{"formula": "P-for-Si substitution in layer 1 of a-Ti0.50Si0.50/Si interface sample 7 (site 3, NN: 4 Ti + 2 Si)", "xc": "DFT-r2SCAN", "volume added by the dopant [Å³]": -0.744, "energy left once the dopant is taken out [eV]": 0.00048, "volume change left once the dopant is taken out, in size [Å³]": 0.098}
{"formula": "Ru (10-13) GB with O interstitials at sites 1 and 2", "xc": "PET-MAD (a learned potential)", "segregation energy per defect [eV]": -0.536, "boundary energy [J/m²]": -0.148, "excess volume [Å]": 0.597}
{"formula": "Σ11(113) copper grain boundary containing interstitial carbon at position 1 in a 2-fold supercell", "xc": "r²SCAN (VASP, on a learned potential's structure, mesh ang: 32)", "segregation energy per defect [eV]": -0.862}
{"formula": "interfacial H migration in Si(111)/SiO2 (model E, O-Si⁴⁺-O path around site 20, θ(Si-O-Si) = 139° and 148°, strain ε = -1.5%)", "xc": "PET-MAD (a learned potential)", "formation energy relative to the atom in crystalline Si [eV]": -0.149, "migration barrier [eV]": 0.163}
{"formula": "+6%-strained Mg(1 ML)/Mo(110) surface with adsorbed oxygen", "xc": "PET-MAD (a learned potential)", "O adsorption energy at 1/4 ML [eV]": -5.39, "O adsorption energy from 1/4 to 1/2 ML [eV]": -6.07, "O adsorption energy from 1/2 to 1 ML [eV]": -4.62, "upright O vibration at 1/4 ML [cm⁻¹]": 226}
{"formula": "wide model 6 of the a-Ti0.50(Si,Ge)0.50/Si0.5Ge0.5 interface with Sb_Ge in plane 4 (site 6, first shell of 2 Ge and 2 Si)", "xc": "r²SCAN (VASP, relaxed)", "segregation energy from the bulk [eV]": -0.687, "shift of the electron barrier [eV]": -0.441, "volume added by the dopant [Å³]": 7.79}
{"formula": "Σ = 11 (113) CSL boundary in iridium with one H atom in each of voids 1 and 2", "xc": "PET-MAD (a learned potential)", "segregation energy per defect [eV]": -0.328, "boundary energy [J/m²]": -0.4, "excess volume [Å]": 0.531}
{"formula": "oxidative addition of the H3C–SnH3 bond to CBr2", "xc": "OrbMol (a learned potential, on PBE0 structures)", "insertion barrier [kJ/mol]": 29.67, "reaction energy [kJ/mol]": -305.98, "singlet-triplet gap of the attacker [kJ/mol]": 67.54}
{"formula": "O2 on O-precovered V(110) (θO = 3/8 ML, O adjacent to the pair)", "xc": "HSE06 (VASP)", "O2 dissociation barrier [eV]": 0.075, "O2 dissociative adsorption energy [eV]": -8.77, "work function before O2 arrives [eV]": 4.90}
{"formula": "oxygen adsorbed on a single atomic layer of platinum on ruthenium (0001) after a dose of 300 langmuir of O2 at 600 kelvin", "xc": "BEEF-vdW (VASP)", "adsorption energy of the last O atoms [eV]": -0.305, "mean O adsorption energy [eV]": -0.247}
{"formula": "O hopping along NH(for O)-Si⁴⁺-CH2(for O) at a Si(001)/SiO2 interface, model B (around 23: Si-O-Si 151° and 169°)", "xc": "r²SCAN (VASP, on a learned potential's structure)", "energy change in the hop [eV]": -2.13, "migration barrier [eV]": 1.46}
{"formula": "wide sample 3 of the Si/amorphous Ti0.50Si0.50 junction with Si replaced by Se at site 2 of the film (coordination shell of 4 Ti and 2 Si)", "xc": "HSE06 + SOC", "segregation energy from the bulk [eV]": -2.10, "shift of the electron barrier [eV]": -0.0225}